Simulation summary

crystal & case & method & remark & thermochemical threshold E$_{th}$(0 K) [eV] \\
\hline
gas-phase dissociative ionization e⁻ + MoCp2(OMe) → MoCp2 + OCH3⁺ (rearranged) + 2 e⁻ & - & PBE0-D3(BJ)//ωB97X-D3(BJ) & not checked against measurements & 9.89 \\
the gas-phase ion-pair formation e⁻ + SeH(NHMe) → Se(NHMe)⁺ + H⁻ + e⁻ & - & r²SCAN-D4//ωB97X-D3(BJ) & not checked against measurements & 10.11 \\
reaction Ca(OH)$_{2}$(g) + e⁻ → Ca(OH)(g) + OH⁻(g) & - & ωB97M-V//ωB97X-D3(BJ) & not checked against measurements & 2.98 \\
e + SiOF(OH) → F + SiO(OH)+ + 2e (dissociative ionization, gas phase) & - & ωB97M-V//ωB97X-D3(BJ) & not checked against measurements & 15.40 \\
gas-phase dissociative electron attachment e⁻ + Bi(OMe)2 → Bi(OMe) + OCH3⁻ & - & r²SCAN-D4//ωB97X-D3(BJ) & not checked against measurements & 0.68 \\
electron-impact dissociative attachment of AlF$_{2}$Cl gas forming AlF$_{2}$ and Cl⁻ & - & PBE0-D3(BJ)//ωB97X-D3(BJ) & not checked against measurements & 1.32 \\
gas-phase dissociative electron attachment e⁻ + Mo(dmae) → Mo⁻ + dmae & dmae: 2-dimethylaminoethoxo & CCSD(T)//ωB97X-D3(BJ) & not checked against measurements & 2.75 \\
gas-phase dissociative ionization e⁻ + Zr(OEt)3 → Zr(OEt)2 + OEt⁺ (rearranged) + 2 e⁻ & - & r²SCAN-D4//ωB97X-D3(BJ) & not checked against measurements; a ground state's spin is unsure & 11.47 \\
the gas-phase dissociative electron attachment e⁻ + SiEt(OMe) → SiEt + OCH3⁻ & - & CCSD(T)//ωB97X-D3(BJ) & not checked against measurements & 3.19 \\
gas-phase DEA channel CH$_{3}$CCl$_{3}$ + e⁻ → CCl$_{3}$CH$_{2}$⁻ (as loosely bound fragments) + H & parent molecule: 1,1,1-trichloroethane & B2GP-PLYP-D3(BJ)//ωB97X-D3(BJ) & not checked against measurements & 0.85 \\
electron-attachment-induced fragmentation of vapor-phase AlFCl2 into AlCl2⁻ and neutral F & - & ωB97M-V//ωB97X-D3(BJ) & not checked against measurements & 4.19 \\
ionizing electron collision that splits a free CdBr molecule to give Br + Cd⁺ + 2e & - & B2GP-PLYP-D3(BJ)//ωB97X-D3(BJ) & not checked against measurements & 10.29 \\